According to DFT-PBEsol, Cd6Se5Te in Cm (+0.75% biaxial strain in the (010) plane) (remark: doubtful: the gap is so narrow that the bands may be inverted) has a me* of 0.05 mₑ.

At the DFT-PBEsol level, BaSnTe2 in R-3m shows a me* of 0.19 mₑ.

At the DFT-PBE level, Sr2ZrTiO6 in I4/m, tetragonal (+3% (110) biaxial strain, out-of-plane dimension fixed) (remark: doubtful: the result may have an error that comes from the set-up or the analysis) shows a me* of 0.80 mₑ.

According to DFT-PBEsol, ScAl3O6 in R3, rhombohedral has a me* of 2.41 mₑ.

At the PBE+D3 level, thortveitite-type In2Ge2O7 shows a me* of 0.22 mₑ.

At the PBE+D3(BJ) level, MgSnO2 in Pm, monoclinic (at 2.5 GPa) shows a me* of 0.54 mₑ.

At the r²SCAN+rVV10 level, WCr3O12 in Pm, monoclinic shows a me* of 1.87 mₑ.

According to DFT-PBEsol, Cs2LiIrC6N6 in Fm-3m (+2.4% biaxial strain in the (001) plane) has a me* of 0.57 mₑ.

At the rVV10 level, hexagonal MoTe2 shows a me* of 0.54 mₑ.

At the vdW-DF-cx level, Mg3Zn4S3Se4 in Imm2, orthorhombic (-1.5% (001) biaxial strain) shows a me* of 0.16 mₑ.

At the DFT-PBE level, Mg2SnSe3 in Immm, orthorhombic shows a me* of 0.31 mₑ.

At the DFT-PBE level, Sr3ReH7 in P63/mmc shows a me* of 0.91 mₑ.

At the DFT-r2SCAN level, MnGeO3 in R3c, rhombohedral (remark: not the ground state) shows a me* of 0.26 mₑ.

According to DFT-PBE, Cd5Zn3S7Se in R3m, rhombohedral has a me* of 0.12 mₑ.

At the revPBE level, TiSiO4 in Cmmm shows a me* of 0.81 mₑ.

According to GFN1-xTB (tight binding), HfZr3S8 in I-42m (remark: doubtful) has a me* of 1.95 mₑ.

At the DFT-r2SCAN level, Al5PAs2Sb2 in Cm, monoclinic (uniaxially strained by +2.4% along [001], zero transverse strain) (remark: doubtful) shows a me* of 0.36 mₑ.

At the DFT-r2SCAN level, Y3Sc2InN6 in P3m1 shows a me* of 0.36 mₑ.

At the DFT-r2SCAN level, Cs2LiLuCl6 in R-3m, rhombohedral shows a me* of 1.46 mₑ.

At the GLLB-SC level, h-BN in P6_3/mmc, hexagonal (-1% (0001) biaxial strain) shows a me* of 0.67 mₑ.

According to r²SCAN+rVV10, ScHO2 in Cmc2_1, orthorhombic has a me* of 1.67 mₑ.

At the r²SCAN+rVV10 level, GaBN2 in P-6m2, hexagonal shows a me* of 0.60 mₑ.

At the r²SCAN+rVV10 level, Al2NP in P-6m2, hexagonal shows a me* of 0.18 mₑ.

At the GFN1-xTB (tight binding) level, GeC in P3m1 (-1.5% biaxial strain in the (0001) plane) shows a me* of 0.37 mₑ.

According to DFT (LDA), W2Mo2STe7 in Pm (+2% uniaxial strain along [100], other dimensions held) has a me* of 0.66 mₑ.

At the DFT-PBEsol level, pyrite-type ZnSe2 (ε_[110] = -2%, uniaxial) (remark: doubtful: the k-points may have missed a band edge, or a crossing of bands) shows a me* of 0.40 mₑ.

According to DFT-PBE, wurtzite CuCl in P63mc (+1.6% uniaxial strain along [1-100], other dimensions held) has a me* of 0.22 mₑ. When unstrained CuCl (phase not stated) is measured, the electron mass is 0.43 m_e (weighted average over directions).

According to PW91, ScGaAl2O6 in R3, rhombohedral (ε_[0001] = +1.5%, uniaxial) has a me* of 0.47 mₑ.

At the mBJ level, AlPb2NbO6 in Pmm2, orthorhombic (using the ScPb2NbO6 cell parameters) (remark: doubtful) shows a me* of 1.61 mₑ.

At the DFT (LDA) level, SnPtS4 in C2/m (-1% biaxial strain in the (100) plane) shows a me* of 0.38 mₑ.

At the DFT-PBE level, KAuBr2 in P-3m1, trigonal shows a me* of 0.32 mₑ.

At the DFT-PBEsol level, HfSn2SiO8 in Cmm2, orthorhombic (uniaxially strained by -2.25% along [010], zero transverse strain) shows a me* of 0.32 mₑ.